[HSE06 on r²SCAN geometries] low-density amorphous InGaZnO4 (5.53 g/cm³), Zn atom (bonded to 4 O; to 5 O without the defect; 3.79 Å from the defect) at an O vacancy holding one H (charge -1; as H on metal; the missing O was bonded to 2 In and 1 Ga; nearest metals In at 1.4 Å, In at 2.1 Å, Ga at 2.7 Å, Ga at 3.2 Å and Zn at 3.2 Å) (remark: such values missed their lab check; a learned potential made the glass; it may ionize in a larger cell; metals trap two of the electrons, and in HSE06 such forms are almost never as stable as charge +1): C_Q(⁶⁷Zn) = -21.6 MHz